With B3LYP-D4/C-PCM, we obtain for the third intermediate in the aqueous cleavage of the Si-N bond of Si(NHSiH3)F2-NHSiH3 (a cluster model of silicon nitride) by F⁻ with NH4⁺ (3 further explicit waters, etchant at 1 mol/L, its parts already together, associative path; at this point: adduct) a Si-N distance (bond to the leaving group) of 2.008 Å, a Si-O distance (new bond) of 1.893 Å and an angle between the new bond and the bond to the leaving group of 85 degrees.

Calculations on manganese diffusing by the vacancy mechanism in TiB2 in P6/mmm (replacing titanium, with a titanium-site vacancy as its partner) with RPBE on r2SCAN geometries yield a magnetic moment of Mn (at the transition state) of 2.08 μB.

With HSE06-D3(BJ)//r2SCAN+rVV10 with a CCSD(T) cluster correction, we obtain for the reaction O-SiH(NMe2)2* + NH3 → O-Si(NH2)(NMe2)2* + H2 (co-reactant's ligand exchange; following O-H* + SiH(NMe2)3 → O-SiH(NMe2)2* + HNMe2; the grafted Si is bonded to one O of the surface) on α-cristobalite SiO2(101) with 4.9 single silanols per nm² (1.63 nm² cell) (remark: not checked against measurements; includes a rearrangement after desorption) a desorption energy of the gaseous product of -0.41 eV.

With DFT-r2SCAN, we obtain for a Ga atom (bonded to 4 O; 3.36 Å from the defect) at an O vacancy (charge 0; the missing O was bonded to 3 Ga; nearest metals Ga at 1.4 Å, Ga at 1.6 Å, Ga at 2.8 Å, Ga at 3.2 Å and Ga at 3.4 Å) in amorphous oxide of In and Ga in the atomic ratio 1:5 (remark: such values missed their lab check; a learned potential made the glass) a quadrupole coupling C_Q of ⁷¹Ga of -14.2 MHz and a field-gradient asymmetry η of 0.79.

With HSE06 on r2SCAN geometries, we obtain for a Ga atom (bonded to 4 O; to 5 O without the defect; 3.75 Å from the defect) at an O vacancy (charge +2; the missing O was bonded to 1 Ga and 3 Zn; nearest metals Zn at 2.1 Å, Ga at 2.3 Å, Zn at 2.5 Å, Zn at 2.7 Å and Zn at 2.9 Å) in amorphous oxide of Ga and Zn in the atomic ratio 1:2 (remark: such values missed their lab check; a learned potential made the glass; includes a lasting rearrangement of the glass) a quadrupole coupling C_Q of ⁷¹Ga of -24.7 MHz.

Calculations on a Ga atom (bonded to 5 O; 3.71 Å from the defect) at an O vacancy holding one H (charge +1; as H on metal; the missing O was bonded to 1 In and 2 Ga; nearest metals Ga at 1.7 Å, In at 2.0 Å, Ga at 2.6 Å, Ga at 3.3 Å and In at 3.4 Å) in amorphous In-Ga oxide (In:Ga = 1:2) with HSE06 on r2SCAN geometries (remark: such values missed their lab check; a learned potential made the glass) yield a quadrupole coupling C_Q of ⁷¹Ga of 12.2 MHz.

Calculations on a freestanding 0.76 nm (111) film of CoSi in P213 (12 atomic layers, inequivalent faces, top face Co-terminated and cut 0.71 Å above the next Si layer, ordered N overlayer of 3 atoms/nm² on the top face, T = 300 K, transport along [10-1], projected onto atomic spheres) with DFT-r2SCAN (remark: magnetic here, unlike the bulk, perhaps spuriously; functionals differ widely on its moments) yield a share of the ballistic conductance (layer 12 from the top, Si) of 2.3 %.

Calculations on an O atom (bonded to 4 Zn; 2.56 Å from the defect) at an O vacancy holding two H (charge 0; as two H on metals; the missing O was bonded to 1 Ga and 3 Zn; nearest metals Ga at 1.6 Å, Zn at 2.1 Å, Zn at 2.2 Å, Zn at 3.0 Å and Zn at 3.5 Å) in amorphous oxide of Ga and Zn in the atomic ratio 1:5 with DFT-r2SCAN (remark: not checked against measurements; a learned potential made the glass; includes a lasting rearrangement of the glass; with the core hole its sign may differ) yield an initial-state O 1s binding-energy shift (relative to its element's mean in the defect-free film) of -0.20 eV and an initial-state O 1s binding-energy shift (relative to the same atom without the defect) of -0.31 eV.

With DD-r2SCAN, we obtain for the barium-fluorine pair (Ba(Hf)–F(O)) in monoclinic HfO2 (on O bonded to 3 Hf at 2.08 Å on average, magnetization 1 μB per cell at charge -2 and 0 μB per cell at charge -3) (remark: it has rearranged away from the named sites; one charge is never the lowest (negative U); the host also self-traps holes; such values missed their lab check) a vertical emission energy if radiative (hole capture at charge -3) of 5.18 eV.

With DFT-r2SCAN, we obtain for an iron interstitial defect (Fe(i)) in α-Al2O3 in R-3c (neutral defect with 2 unpaired electrons) a distance from Fe to Al (the 2 nearest Al) of 2.13 Å, a stretching force constant between Fe and Al (the 2 nearest Al) of 12.3 eV/Å², a distance from Fe to O (the 6 nearest O) of 2.13 Å and a stretching force constant between Fe and O (the 6 nearest O) of 5.7 eV/Å².

Calculations on C2H5 adsorbed on Ru(0001) precovered with 4.9 C2H5 per nm² (1.02 nm² cell) with rev-vdW-DF2 (remark: the layer has a lower arrangement that the search missed) yield a net Bader charge on the adsorbate of -0.29 e, a work function change on adsorption of -0.04 eV and a highest harmonic wavenumber of the adsorbate of 2991 cm-1.

Calculations on an O atom (bonded to 2 In and 2 Zn; 3.69 Å from the defect) at an O vacancy holding two H (charge +2; as one H on metal and a hydroxyl; the missing O was bonded to 1 In, 1 Ga and 2 Zn; nearest metals Zn at 2.0 Å, Zn at 2.0 Å, In at 2.2 Å, Ga at 2.4 Å and Zn at 3.4 Å) in amorphous oxide with a metal composition of In:Ga:Zn = 1:1:2 with DFT-r2SCAN (remark: such values missed their lab check; a learned potential made the glass) yield a quadrupole coupling C_Q of ¹⁷O of -4.07 MHz and a field-gradient asymmetry η of 0.25.